Calculations on the elementary step CH3C(CH2)CH3* + * → CH3C(CH2)CH2* + H* on tetragonal MoSi2(112) with Si termination with RPBE//rev-vdW-DF2 yield an activation energy from the adsorbed reactant of 0.53 eV and an apparent activation energy relative to the gas-phase reactant of 0.30 eV. Calculations on interstitial Ti in amorphous NbN (initially placed in the largest voids and relaxed, averaged over sites) with r2SCAN (remark: a learned potential made the glass) yield a Q_B(Ti), relaxed site of 1.49 e, a V_B(Ti), relaxed site of 9.3 Å³, a m_Ti at the local minimum of 0.0 μ_B and a separation of the titanium atom from its closest neighbor in the relaxed state of 1.99 angstrom. Calculations on CH3CH2CH2CH3 adsorbed on Ru(10-11) with optB88-vdW//rev-vdW-DF2 (remark: the same calculation in rev-vdW-DF2 missed its lab check) yield an E_ad (negative = bound) of -0.66 eV and a formation energy (reference species: CH4(g), H2(g)) of 1.30 eV. With rev-vdW-DF2//r2SCAN+rVV10, we obtain for the reaction [CH3O3S]* + HfCp(NMe2)3 → NMe2* + [CH3O3S]Hf(C5H5)(NMe2)2* (HfCp(NMe2)3 = (cyclopentadienyl)tris(dimethylamido)hafnium) at a full inhibitor layer of methanesulfonic acid (bound by MeSO3H → CH3SO3* + ½ H2; 6.1 per nm²) on bare W(110) (1.48 nm² cell) (remark: not checked against measurements; from a constrained structure, not a true saddle) a TS energy relative to separated reactants of 8.77 eV and a surface reaction barrier starting from the adsorbed state of 9.50 eV. With optB88-vdW//rev-vdW-DF2, we obtain for the elementary step SiH2Br* + * → SiH2* + Br* on tetragonal WSi2(112) with Si termination (remark: the same calculation in rev-vdW-DF2 missed its lab check) an activation energy from the adsorbed reactant of 0.46 eV. With r2SCAN+rVV10, we obtain for a shorted capacitor of polar (Pca21) Hf0.5Zr0.5O2 (111) between Ru(0001) electrodes (6 cation planes thick, ordered alloy, hcp Ru strained to fit the film, abrupt single-domain model, polarization counted from cubic fluorite, with 1/2 N added for each outermost cation at its top interface, at the bottom electrode) (remark: this method missed its lab check; includes any change in the interface's bonding) an electron barrier with polarization pointing away from the electrode minus that with it pointing toward the electrode of -0.16 eV, an n-type SBH difference between polarization states (away from minus toward the electrode, scaled to large film thickness) of -0.15 eV and an effective screening length of the electrodes of -0.021 angstrom. With HSE06, we obtain for a B(Al)-V(Al) pair in 2H-aluminium nitride (ground-state structure at each charge state q) (remark: not checked against measurements) a (−1/−2) defect level above the top of the valence band of 2.40 eV, a pressure coefficient of the (-1/-2) charge transition level with respect to the valence band edge of 11 meV/GPa and a pressure coefficient of the (-1/-2) transition level relative to the conduction band, as depth below the CBM of 32 meV/GPa. With ωB97M-V//PBE0-D3(BJ), we obtain for the gas-phase reaction Ru(EtCp)(dmpd) + NH3 → Ru(EtCp)(NH2) + Hdmpd (dmpd: 2,4-dimethylpentadienyl) (remark: not checked against measurements; the saddle lies below the separated products; the barrier from the reactants' complex may be much higher) a single-step enthalpy of the transition state relative to separated reactants at 298 K of 109.5 kJ mol⁻¹, a G_TS − ΣG(separated reactants) at 298 K and 1 bar, one step of 157 kJ mol⁻¹, a G_TS − ΣG(separated reactants) at 500 K and 1 bar, one step of 191 kJ mol⁻¹ and a G_TS − ΣG(separated reactants) at 700 K and 1 bar, one step of 223 kJ mol⁻¹. Calculations on V(NH2)4⁻(g) → V(NH2)3(g) + NH2⁻(g) with ωB97M-V//ωB97X-D3(BJ) (remark: not checked against measurements) yield an energy change on dissociation at 0 K of 3.24 eV. With ωB97M-V//ωB97X-D3(BJ), we obtain for the gas-phase dissociation IrCp(CO)(PMe3)⁻ → IrCp(CO)⁻ + PMe3 (remark: not checked against measurements; the ion is at best metastable; a dipole-bound anion wouldn't show in this basis) an energy change on dissociation at 0 K of 1.03 eV. With PBE0-D3(BJ), we obtain for the gas-phase reaction Hf(NiPr2)4 → HfH(NiPr2)3 + iPrN=CMe2 (remark: not checked against measurements) a reaction enthalpy at 298 K of 134.8 kJ mol⁻¹ and a reaction entropy at 298 K and 1 bar of 237 J/(mol K). Calculations on Mg on Hf's site next to interstitial H in monoclinic HfO2 (space group P21/c) (in its lowest form at each charge) with HSE06 (remark: not checked against measurements) yield a ΔE^f (q = -1, E_F = E_v, hydrostatic, ΔV/V_0 = -1.5%) of 28 meV, a ΔE^f (q = -1, E_F = E_v, hydrostatic, ΔV/V_0 = +1.5%) of -19 meV, a formation enthalpy change of the defect in charge state -1 with -2% equibiaxial strain in the (001) plane, Fermi energy at the valence-band edge of 82 meV, a formation enthalpy change of the defect in charge state -1 with +2% equibiaxial strain in the (001) plane, Fermi energy at the valence-band edge of -84 meV, a ΔE^f (q = -1, E_F = E_v, σ ∥ [100], ε = -1%) of 63 meV and a ΔE^f (q = -1, E_F = E_v, σ ∥ [100], ε = +1%) of -64 meV. With HSE06, we obtain for an O(i) center in 2H-molybdenum(IV) sulfide (space group P6_3/mmc) a shortest O–S bond length, q = 0 of 1.46 angstrom. With PBE0-D3(BJ)/SMD//B3LYP-D4 with no outer waters, we obtain for [SbCl5(H2O)] + Cl⁻ = [SbCl6]⁻ + H2O in water (remark: the same calculation in ωB97M-V/SMD missed its lab check; the method's mean absolute error on like measurements is 8.8 log units) a base-10 logarithm of the binding constant K at 25 °C of 15.5. Calculations on NHNH/Ir(211) with detailed balance with unit sticking on optB88-vdW//rev-vdW-DF2 (remark: the same calculation in rev-vdW-DF2 missed its lab check on binding energies) yield a log10 k_des (s⁻¹) at 200 °C of -13.4, a log10 k_des (s⁻¹) at 300 °C of -8.1 and a log10 k_des (s⁻¹) at 400 °C of -4.4. Calculations on the Mn-doped Σ7 (321)[-111] symmetric tilt grain boundary of fcc Rh (on Rh sites, solute coverage 1.23 atoms/nm²) with r2SCAN + Landauer transport (remark: this method missed its lab check on pure metals' clean boundaries; what a magnetic solute adds depends strongly on the functional; may not be converged) yield an AR_↑ of 1.07 fΩ m² and a RA_↓ of 1.09 fΩ m². Calculations on a V(Si)-H(i) pair in elemental silicon-I (charge 0, spin 1/2, about Cs symmetry, nucleus: Si with 4 Si at 2.34 to 2.38 Å, 5.95 Å from the atom with the most spin, mean of 2 alike) with HSE06 yield a Voronoi spin population of the atom of 0.021 electrons, a PAW-sphere s spin population of the atom of 0.002 electrons and a p contribution to the site's PAW-sphere spin magnetisation of 0.009 electrons. Calculations on the O-transfer step from adsorbed CHCHO to the Mo(110) surface, CHCHO* → C2H2* + O* with RPBE//rev-vdW-DF2 (remark: not checked against measurements) yield a ΔE of reaction with adsorbates at infinite separation of -2.31 eV. Calculations on an O atom (bonded to 2 In and 1 Ga; 2.92 Å from the defect) at an O vacancy (charge 0; the missing O was bonded to 3 In; nearest metals In at 1.6 Å, In at 2.0 Å, In at 2.2 Å, Ga at 3.0 Å and Zn at 3.2 Å) in amorphous In-Ga-Zn oxide (In:Ga:Zn = 4:2:3) with LAK on r2SCAN geometries (remark: such values missed their lab check; a learned potential made the glass) yield a ¹⁷O C_Q of 3.93 MHz. With transition-state theory on optB88-vdW//r2SCAN+rVV10, we obtain for HfCl4 adsorbed on a full inhibitor layer of 1,3-dimethylimidazol-2-ylidene (bound by IMe → C5H7N2* + ½ H2; 3.4 per nm²), less one molecule per cell, on bare Cu(111) slab (A = 1.48 nm², P = 10 Pa) (remark: not checked against measurements; with estimated vibrations) a log10(equilibrium coverage) of the molecularly adsorbed species at 250 °C, as a fraction of sites and with reactions neglected of -5.0. With r2SCAN + T-matrix and Boltzmann transport, we obtain for a Bi(Si) center in 3C-carborundum (space group F-43m) (charge state +1, free-carrier scattering neglected, defect concentration 1 × 10²⁰ cm⁻³, T = 300 K, RTA) (remark: this method missed its lab check on dopants that give free carriers; the defect's scattering is probably a little low) a frequency below which phonons contribute 50% of κ_L of 6.9 THz and a phonon MFP Λ at κ_cum/κ_L = 50% of 75 nm. Calculations on gaseous SiMe(NHMe)⁺ (doublet, cation of: methyl(methylamido)silicon) with ωB97X-D3(BJ) yield a Si partial atomic charge (Hirshfeld) of 0.67 e, a Hirshfeld (stockholder) charge of the coordinated methyl group of 0.14 e, a Hirshfeld charge on the methylamido ligand of 0.19 e, a Hirshfeld spin population on the Si atom of 0.76, a Hirshfeld spin population on the methyl ligand of 0.17 and a Hirshfeld spin population on the methylamido ligand of 0.07. Calculations on the exchange reaction NbCl5(g) + SiH2Cl2(g) → NbHCl4(g) + SiHCl3(g) with ωB97X-D3(BJ) yield a first reactant's reacting Nb–Cl bond length of 2.30 angstrom, a MBO(Nb–Cl) for the reacting bond in the first reactant of 1.13, a net charge on the Nb atom in reactant 1 by Hirshfeld partitioning of 0.74 e, a bond distance d(Si–H) (reactant 2, reacting bond) of 1.47 angstrom, a Mayer bond order of the reacting Si-H bond in the second reactant of 0.94 and a Hirshfeld partial charge on the Si atom of the second reactant of 0.35 e. With BEEF-vdW on rescaled rev-vdW-DF2 geometries, we obtain for substitutional As at a lattice site 1.9 Å below the ferromagnetic Co(0001) surface (remark: the same calculation in rev-vdW-DF2 missed its lab check on pure metals) a formation energy of substitutional As on the Co site relative to AsH3(g) − 3/2 H2(g) and ferromagnetic Co(s) of -0.38 eV and an energy of segregation from the corresponding site 4.0 Å deep to this site (negative if favorable) of 0.24 eV.